{"formula": "Al2O2Se", "sg": "I4/mmm", "xc": "DFT-LDA", "mean density of states in a window of roughly ±0.2 eV centred on EF [states/eV per atom]": 0.136}
{"formula": "TlScSe2", "sg": "R-3m", "case": "-2.4% uniaxial strain along [0001]", "xc": "GGA-PBE", "calculated direct gap Eg,dir [eV]": 0.742}